Simulation summary

r2SCAN run on GaNi2Si (P4/mmm) finished: V/N = 11.4 A^3/atom
LDA run on RbSO4F (P-1), P substituting for S, 16.7% P finished: M_tot per cell = 1 μ_B, largest single-site spin moment (m_max) = 0.380 μ_B
r2SCAN run on Br2Cl3Cs2HfI (Fmm2) finished: mean Cl NN distance = 2.434 angstrom
MACE-MPA-0 (machine-learned potential) run on Ag2Cr2S6Sn (C2/m) (remark: without LO-TO splitting) finished: highest-frequency Γ mode without LO–TO splitting = 346 cm⁻¹